DFT results

formula  symmetry  theory  result
PbVGe2  P3m1  r²SCAN  net magnetization 0.59 μB per atom
Sr2ZrTiO6  P4/mbm  PBEsol  D_calc 5.351 g/cm^3; average nearest-neighbor distance ⟨dNN⟩ 2.113 Å; lattice parameter along the a axis 5.617 Å; c-axis lattice parameter 8.071 Å